First-principles data

formula	theory	remark	result
amorphous Si58Al16Ti15B11 oxide	r2SCAN with HSE06's shift	a learned potential made the glass	refractive index at 633 nm 1.563
amorphous Zr$_{0.62}$Hf$_{0.38}$O$_{1.042}$N$_{0.639}$	r2SCAN+rVV10	a learned potential made the glass	ρ 7.186 g/cm³; modulus of elasticity in tension 154 GPa; average cation coordination number 6.08; avg. bond length 2.147 Å; formation energy E$_{f}$ -2.87 eV/atom